First-principles data

Formula, Space group, System, Functional, Remark, Result
Hf1 Nb1 Si4 Ti2, Pmmm, -, GGA-PBE, -, electronic density of states near the Fermi level (within about 0.2 eV) 0.565 states/eV per atom
Ba1 O6 Pb1 Sn1 Zr1, P4mm, -, GGA-PBE, -, E_form -2.33 eV atom⁻¹
β-MoGe2, I4/mmm, "+1% biaxial strain in the (001) plane, other dimensions held", PET-OMat-S (machine-learned potential), -, energy relative to the unstrained structure 3.643 meV atom⁻¹; average in-plane stress (σxx + σyy)/2 (tensile > 0) 3.725 GPa
In2PSb, R3m, "+1.5% uniaxial strain along [0001], other dimensions held", GGA-PBEsol, -, calculated electronic band gap 0.00 eV
Ag2 K1 P1 S4, I-42m, at 4 GPa, GGA-PBEsol, without LO-TO splitting, highest-frequency Γ mode without LO–TO splitting 543 1/cm
InN, P-6m2, -, GFN1-xTB (tight binding), doubtful: the cell is unstable against strain in DFT, G_VRH 23.12 GPa; polycrystalline Young's modulus (Hill) 64.69 GPa; Voigt-Reuss-Hill Poisson ratio ν_VRH 0.399
Ge1 Hg1 Te2, -, "two-dimensional crystal, +2.4% biaxial strain in its plane", RPBE, doubtful, ionization energy 5.36 eV
Mo1 Se2, -, two-dimensional crystal, GGA-PBEsol, -, EA 3.79 eV